Calculated properties

With PBEsol, we obtain for a substitutional Fe impurity at the Hf site in BaHfO2S in P4mm, tetragonal (1/8 substitution) a net spin magnetisation per cell of 4 μ_B and a largest single-site spin moment (m_max) of 2.739 μ_B.
Calculations on a substitutional Ru impurity at the Co site (site 3 of 4) in Co8GeSi7 in R3, rhombohedral (dopant: Ru, 12.5%) with mBJ yield a net spin magnetisation per cell of 1.051 μ_B and a largest single-site spin moment (m_max) of 0.438 μ_B.
Calculations on a substitutional La impurity at the Ca site in α-calcium fluoride (1/8 substitution) with PBE (remark: doubtful) yield a net spin magnetisation per cell of 0.928 μ_B and a largest single-site spin moment (m_max) of 0.271 μ_B.
Calculations on a neutral Li interstitial in cotunnite-type strontium hydride in Pnma, orthorhombic (supercell size: 24 atoms) with r2SCAN+rVV10 (remark: doubtful: the moment doesn't fit the electron count, so bands are partly filled on this k-mesh) yield a net spin magnetisation per cell of 0.749 μ_B and a largest single-site spin moment (m_max) of 0.041 μ_B.
Calculations on a neutral B vacancy in Ni20B6Sn3 in Fm-3m, cubic (supercell size: 29 atoms) with r2SCAN (remark: doubtful: the moment doesn't fit the electron count, so bands are partly filled on this k-mesh) yield a net spin magnetisation per cell of 0.753 μ_B and a largest single-site spin moment (m_max) of 0.065 μ_B.
With rev-vdW-DF2, we obtain for a neutral N vacancy in boron nitride (BN) in Fmm2, orthorhombic (supercell size: 24 atoms) (remark: doubtful: the moment doesn't fit the electron count, so bands are partly filled on this k-mesh) a net spin magnetisation per cell of 0.722 μ_B and a largest single-site spin moment (m_max) of 0.069 μ_B.
With r2SCAN, we obtain for a neutral Te-on-Hg antisite (site 1 of 2) in ZnCd2Hg3S3Te3 in Cm (36-atom cell) a net spin magnetisation per cell of 0.000 μ_B and a largest single-site spin moment (m_max) of 0.000 μ_B.
Calculations on a substitutional In impurity at the Zn site in zinc(II) selenide (ZnSe) in I-4m2, tetragonal (biaxial ε∥ = -1% on (001), 6.25% In) with WC yield a net spin magnetisation per cell of 0.923 μ_B and a largest single-site spin moment (m_max) of 0.134 μ_B.
Calculations on a neutral Ge vacancy in PbGeO4 in Pmn21, orthorhombic (supercell size: 24 atoms) with PBE yield a net spin magnetisation per cell of 4 μ_B and a largest single-site spin moment (m_max) of 0.826 μ_B.
Calculations on P substituting for S (site 2 of 5) in HgMg4S5 in Cm (1 in 15) with PBEsol (remark: doubtful: the moment doesn't fit the electron count, so bands are partly filled on this k-mesh) yield a net spin magnetisation per cell of 0.556 μ_B and a largest single-site spin moment (m_max) of 0.095 μ_B.
Calculations on a neutral As-on-S antisite (next to 1 P) in Na6AsPS8 in P-4, tetragonal (supercell size: 32 atoms) with LAK yield a net spin magnetisation per cell of 1 μ_B and a largest single-site spin moment (m_max) of 0.365 μ_B.
With HSE06, we obtain for Ba substituting for Sr in Sr2TiFeO6 in Fm-3m (1 in 8) a net spin magnetisation per cell of 16 μ_B and a largest single-site spin moment (m_max) of 3.555 μ_B.
With r2SCAN, we obtain for a neutral Tl vacancy in TlAlF4 in I4/mcm (24-atom cell) (remark: doubtful) a net spin magnetisation per cell of 1 μ_B.
Calculations on a neutral Al-on-P antisite (site 3 of 3) in Ga5AlP3As3 in P1, triclinic (supercell size: 36 atoms) with PBE yield a net spin magnetisation per cell of 0.000 μ_B and a largest single-site spin moment (m_max) of 0.000 μ_B.
Calculations on a neutral Cr vacancy in AuCrS2 in R-3m, rhombohedral (supercell size: 32 atoms) with PBEsol (remark: doubtful: the moment doesn't fit the electron count, so bands are partly filled on this k-mesh) yield a net spin magnetisation per cell of 4.947 μ_B and a largest single-site spin moment (m_max) of 2.773 μ_B.
With PBE+D3(BJ), we obtain for a substitutional Bi impurity at the Se site in In2SeS in P-6m2, hexagonal (1/8 substitution) (remark: doubtful: the moment doesn't fit the electron count, so bands are partly filled on this k-mesh) a net spin magnetisation per cell of 0.555 μ_B and a largest single-site spin moment (m_max) of 0.122 μ_B.
Calculations on a neutral Ti vacancy in antiferrodistortive strontium titanium oxide (supercell size: 30 atoms) with PBE (remark: doubtful: the moment doesn't fit the electron count, so bands are partly filled on this k-mesh) yield a net spin magnetisation per cell of 3.749 μ_B and a largest single-site spin moment (m_max) of 0.457 μ_B.
With PBEsol, we obtain for a neutral Sc vacancy in ScAlN2 in R-3m, rhombohedral (supercell size: 28 atoms) (remark: doubtful: the moment doesn't fit the electron count, so bands are partly filled on this k-mesh) a net spin magnetisation per cell of 0.523 μ_B and a largest single-site spin moment (m_max) of 0.046 μ_B.
With rev-vdW-DF2, we obtain for a substitutional Se impurity at the I site in paraelectric antimony sulfide iodide in Pnma, orthorhombic (1/8 substitution) a net spin magnetisation per cell of 0.993 μ_B and a largest single-site spin moment (m_max) of 0.298 μ_B.
With WC, we obtain for a substitutional Cu impurity at the Mg site in magnesia (MgO) (1/16 substitution) a net spin magnetisation per cell of 1 μ_B and a largest single-site spin moment (m_max) of 0.582 μ_B.
Calculations on a substitutional Co impurity at the Si site (next to 1 Ge and 3 Si) in GeSi3 in Cmcm, orthorhombic (1/24 substitution) with PBE (remark: doubtful) yield a net spin magnetisation per cell of 0.334 μ_B and a largest single-site spin moment (m_max) of 0.167 μ_B.
Calculations on a neutral Al vacancy in InSc2AlN4 in P-4m2, tetragonal (supercell size: 32 atoms) with LAK yield a net spin magnetisation per cell of 1 μ_B and a largest single-site spin moment (m_max) of 0.172 μ_B.
Calculations on a substitutional Sb impurity at the Sn site in Sn3SiGe5C9 in P31m, trigonal (1/6 substitution) with PW91 (remark: doubtful) yield a net spin magnetisation per cell of 0.004 μ_B and a largest single-site spin moment (m_max) of 0.000 μ_B.
Calculations on a neutral Ga vacancy (site 7 of 7) in InGa7As8 in P1, triclinic (supercell size: 32 atoms) with r2SCAN (remark: doubtful) yield a net spin magnetisation per cell of 0.347 μ_B and a largest single-site spin moment (m_max) of 0.046 μ_B.
With r2SCAN, we obtain for a neutral Si-on-P antisite (site 1 of 3) in a sheet of silicon phosphide (SiP) (supercell size: 36 atoms) a net spin magnetisation per cell of 1 μ_B and a largest single-site spin moment (m_max) of 0.263 μ_B.
With PBE, we obtain for a neutral H interstitial in W3MoO12 in Pmm2, orthorhombic (supercell size: 32 atoms) a net spin magnetisation per cell of 1 μ_B.
Calculations on a substitutional Ti impurity at the Cr site in CuCrGe2O6 in R3, rhombohedral (1/4 substitution) with PBE yield a net spin magnetisation per cell of 10 μ_B and a largest single-site spin moment (m_max) of 2.564 μ_B.
Calculations on a substitutional Fe impurity at the Ga site (next to 1 As and 3 Sb) in InGa2SbAs2 in P3m1, trigonal (1/8 substitution) with LDA (remark: doubtful) yield a net spin magnetisation per cell of 2.078 μ_B.
Calculations on the neutral Rb self-interstitial in RbLuOS in R3m, rhombohedral (supercell size: 28 atoms) with PBE+D3(BJ) (remark: doubtful) yield a net spin magnetisation per cell of 0.155 μ_B and a largest single-site spin moment (m_max) of 0.028 μ_B.
With PBEsol, we obtain for a substitutional C impurity at the N site (next to 1 Al and 5 Ga) in Ga3AlN4 in Cmmm, orthorhombic (dopant: C, 25%) (remark: doubtful) a net spin magnetisation per cell of 0.000 μ_B and a largest single-site spin moment (m_max) of 0.000 μ_B.
With PBE, we obtain for a neutral As vacancy in NaZnAs in P4/nmm, tetragonal (supercell size: 24 atoms) (remark: doubtful) a net spin magnetisation per cell of 0.101 μ_B and a largest single-site spin moment (m_max) of 0.006 μ_B.
Calculations on a neutral Nb vacancy in ilmenite sodium niobium oxide (supercell size: 40 atoms) with PBEsol yield a net spin magnetisation per cell of 5 μ_B and a largest single-site spin moment (m_max) of 0.808 μ_B.